Task: estimate the Meep, on r²SCAN result for Mg3Fe8Al (P3m1).
Answer: WGP ER (λ = 365 nm) 23.8 dB and WGP transmission T (λ = 365 nm) 66 %

Q: What does Meep, on r²SCAN give for TbCoGa$_5$ (P4/mmm, tetragonal)?
A: The WGP ER (λ = 365 nm) is 34.1 dB and the WGP transmission T (λ = 365 nm) is 69 %.

Task: estimate the Meep, on r²SCAN with the gap of HSE06 result for rock-salt BaPo.
Answer: WGP ER (λ = 365 nm) 13.4 dB and WGP transmission T (λ = 365 nm) 76 %

Q: What does Meep, on PBEsol give for WC-type HfS (P-6m2) (gap: HSE06, wavelength: 365, period: 100, width: 30, height: 150)?
A: The WGP ER (λ = 365 nm) is 29.7 dB and the WGP transmission T (λ = 365 nm) is 65 %.